Simulation summary

RPBE//r2SCAN+rVV10 gives the reaction H* + H* → H2(g) (recombinative desorption) at the two atoms of one dimer (Ge-H and Sn-H) on otherwise Cl-passivated Ge(001)-2×1 surface (lateral cell area of 2.56 nm²) (remark: r2SCAN+rVV10 missed its lab check on barriers; the surface rearranged as it relaxed) an activation energy Ea of 1.49 eV and an Eb,rev referenced to the adsorbed products of 1.07 eV.
r2SCAN+rVV10 predicts that wurtzite-type AlN with zinc substituted on 8.33% and silicon on 8.33% of the cation sites ((0001) film, +2% biaxial strain, one Al40Zn4Si4N48 SQS) has an effective coordination number of N of 3.8 and a mean N bond length of 1.896 angstrom.
r2SCAN on r2SCAN+rVV10 geometries gives a surface Ta atom (bonded to 5 N, and to N of the adsorbate; 0.5 Å below the adsorbate-free surface's top heavy atom) beside intact adsorbed pyridine on adsorbate-free cubic-phase TaN(100) with structural distortion (θ = 0.65 nm⁻²) (remark: the thin slab distorts; the surface is metastable, as it has a lower form) a net Bader charge of the tantalum atom in the ground state of 2.02 e and a final-state Bader charge of Ta, including the core-hole charge of 1.52 e.
HSE06 gives Fe on Ga's site in wurtzite GaN (space group P63mc) (in its lowest form at each charge) (remark: not checked against measurements) a trace of the relaxation volume tensor for q = -1, EF at the VBM of 3.1 Å3, a trace of the relaxation volume tensor for q = -1, EF at the CBM of -3.0 Å3, a formation energy shift per percent of tensile biaxial (001) strain, q = -1, at EF = EV of -39 meV/%, a minimum ∂E_form/∂ε over orientations, uniaxial tension along [100] with lateral relaxation, charge state -1, Fermi level at Ev of -17 meV/% and a maximum strain derivative of the defect formation energy over orientations, uniaxial tension along [100], charge state -1, Fermi level at the VBM of -5 meV/%.